Computed values

compound; space group; case; theory; remark; result
α-quartz SiO2; P3221; Hf on Si's site next to a vacancy of O, charge +1, spin 1/2, about C1 symmetry, nucleus: O with 1 Si at 1.63 Å and 1 Hf at 1.88 Å, 4.57 Å from the atom with the most spin; PBEsol on HSE06 geometries; this charge is never the stable one; "¹⁷O Fermi contact term -3.27 MHz; A_dip(¹⁷O) (A∥ = A_iso + 2A_dip) -3.05 MHz; oxygen-17 quadrupole coupling constant (QCC) -2.62 MHz; integrated spin magnetization in the atom's Voronoi volume 0.019 electrons"
orthorhombic hafnia; #29; substitutional Si on the Hf site, charge -1, spin 1/2, about C1 symmetry, nucleus: O with 1 Si at 1.70 Å and 2 Hf at 2.09 to 2.24 Å, 1.7 Å from the atom with the most spin; PBEsol on HSE06 geometries; the electron may be partly the host's own; "¹⁷O Fermi contact term -32.7 MHz; A_dip(¹⁷O) (A∥ = A_iso + 2A_dip) -5.90 MHz; integrated spin magnetization in the atom's Voronoi volume 0.038 electrons"
α-Al2O3; R-3c; Fe on Al's site, charge +1, spin 1, about C1 symmetry, nucleus: O with 3 Al at 1.88 to 2.01 Å and 1 Fe at 1.92 Å, 1.92 Å from the atom with the most spin; r2SCAN on HSE06 geometries; in a test radical the isotropic part was over 25% off the all-electron value; "¹⁷O Fermi contact term -0.44 MHz; A_dip(¹⁷O) (A∥ = A_iso + 2A_dip) 2.89 MHz"